Within GGA-PBEsol, ordered ZnSe₀.₅Te₀.₅ (P3m1) is found to have a lowest optical phonon at the zone centre (negative if imaginary) of 43.92 cm⁻¹.
TaWN₂ (Cm) (-0.8% (001) biaxial strain) was studied in r²SCAN, where its density of states within about 0.4 eV of the Fermi level equals 0.363 states/eV per atom, its energy relative to the unstrained cell equals 2.757 meV/atom and its mean in-plane stress, positive in tension equals -4.411 GPa.
TaCu (C2/m) (-1% biaxial strain in the (010) plane) was studied in optB88-vdW, where its calculated band gap equals 0.00 eV.
A 2D sheet of SnMgO₂ (uniaxial ε = -3% along the shortest lattice translation) was studied in HSEsol (remark: doubtful), where its electron affinity equals 1.05 eV.
Within PET-OMat-S (machine-learned potential), TiWAl₂ (I4/mmm) (remark: without LO-TO splitting) is found to have a top optical phonon of 336 cm-1.
Hf2N2O (I4/mmm) (at 4.5 GPa) was studied in GGA-PBEsol, where its lattice constant a equals 3.927 Å, its lattice constant c equals 10.76 Å, its density equals 8.030 g/cm³ and its mean distance to the nearest neighbour equals 1.997 Å.
Within GGA-PBEsol, CaSO4 (Pmn21) is found to have a hole mass (harmonic mean over directions) of 3.558 m_e.
LaLuAl₂O₆ (I4̄2m) was studied in r²SCAN (remark: doubtful: it includes the strain energy of another functional's geometry), where its energy of formation equals -3.62 eV/atom.
Within rVV10, tsumoite (bismuth monotelluride) is found to have a shear modulus (Hill average) of 19.28 GPa, a Young's modulus (Hill average) of 48.81 GPa, an elastic constant C11 of 67.34 GPa, an elastic constant C12 of 20.03 GPa, an elastic constant C13 of 25.05 GPa and an elastic constant C33 of 42.87 GPa.
AuCuSn₂ (P3̄m1) was studied in LDA, where its density of states within about 0.2 eV of the Fermi level equals 0.312 states/eV per atom and its mean Fermi velocity equals 11.51 10⁵ m/s.
KSrFe₄As₄ (C2/m) was studied in SevenNet-0 (machine-learned potential), where its bulk modulus equals 55 GPa.
Within PBE+D3(BJ), Sb₂Se₂Te (R3̄m) (+1% (0001) biaxial strain) is found to have a lattice constant a of 4.150 Å, a lattice constant c of 28.26 Å, a density of 6.252 g/cm³, a mean distance to the nearest neighbour of 2.890 Å, a shortest distance from Sb to its first shell of neighbours of 2.827 Å and a longest distance from Sb to its first shell of neighbours of 3.141 Å. Measurements on unstrained Sb2Se2Te (tetradymite type, R-3m) find a = 4.105 Å.
TaNbV₂N₄ (Pmm2) (+1% (001) biaxial strain) was studied in PBE+SOC (remark: doubtful), where its density of states within about 0.2 eV of the Fermi level equals 0.114 states/eV per atom.
Within GGA-PBEsol, K2WCl6 (Fm-3m) is found to have a Poisson's ratio (Hill average) of 0.290, a longitudinal speed of sound in a polycrystal of 2.815 km/s, a transverse speed of sound in a polycrystal of 1.531 km/s and an elastic Debye temperature of 173.3 K.
Within Stillinger-Weber (force field), Hg₅Zn₃S₄Se₄ (Cm) is found to have a lowest optical phonon at the zone centre (negative if imaginary) of 37.99 cm⁻¹.
ZrGe₂SiO₈ (C2/m) was studied in GGA-PBE (remark: doubtful: it includes the strain energy of another functional's geometry), where its energy of formation equals -2.21 eV/atom.
A 2D sheet of BiSbSTe₂ (strained +3% along both in-plane axes) was studied in GGA-PBE (remark: doubtful), where its ionization energy equals 5.34 eV.
Pt₂CuPb (Fm3̄m) was studied in WC, where its density of states within about 0.2 eV of the Fermi level equals 0.545 states/eV per atom and its mean Fermi velocity equals 6.890 10⁵ m/s.
Within GGA-PBEsol, BaMnO₂S (P4/mmm) (constrained to the BaTiO₂S lattice) is found to have a mean distance to the nearest neighbour of 2.281 Å and a mean distance from the Mn site to its 4 nearest neighbours of 2.044 Å.
Within GGA-PBE, TaNbTiVO₈ (Cm) is found to have a density of states within about 0.4 eV of the Fermi level of 0.370 states/eV per atom, a spin polarisation near the Fermi level of 54.12 % and a largest spin moment on one atom of 1.802 μB.
Sr5Fe2Cr3O14 (P-3m1) was studied in PBE+U, where its energy of formation equals -2.50 eV/atom.
Within GGA-PBE, NaCuTe (P4/nmm) is found to have a mean electron mass of 0.09 m_e.
Cu₄SnAs₁₀ (R3m) was studied in HSE, where its calculated smallest direct gap equals 0.986 eV.
Within MACE-MPA-0 (machine-learned potential), HfNbO4 (P21) is found to have a volume of 11.0 Å³/atom.
Ga₄Te₂SeS (P3m1) (+2.4% (0001) biaxial strain) was studied in PBE+D3(BJ), where its strain normal to the (0001) plane equals -2.034 %.
SrPbH4 (P4/nmm) was studied in rev-vdW-DF2, where its calculated smallest direct gap equals 0.840 eV.
Within GGA-PBEsol, Si₃CO₈ (C2) (remark: without LO-TO splitting) is found to have a top optical phonon of 1172 cm-1.
Within LDA, a 2D sheet of GeScSbTe₄ (remark: doubtful) is found to have an electron affinity of 5.24 eV.
L12 Ni₃Fe (Pm3̄m) was studied in GGA-PBEsol, where its density of states within about 0.2 eV of the Fermi level equals 0.757 states/eV per atom, its mean Fermi velocity equals 2.875 10⁵ m/s, its spin polarisation near the Fermi level equals -58.88 %, its shear modulus (Hill average) equals 107.2 GPa, its Young's modulus (Hill average) equals 277.2 GPa and its elastic constant C11 equals 313.9 GPa. Measurements on Ni3Fe (Pm-3m) find a C11 of 246 GPa (298 K).
Within PBE+rVV10L, HfMoCo₄ (F4̄3m) (remark: doubtful: it includes the strain energy of another functional's geometry) is found to have an energy of formation of -0.13 eV/atom.
Within GGA-PBE, TaSbS₅ (I4mm) is found to have an energy of formation of -0.17 eV/atom.
Within GGA-PBE, Hf₅TaN₆ (Amm2) (+0.8% (001) biaxial strain) is found to have a volume of 11.6 Å³/atom.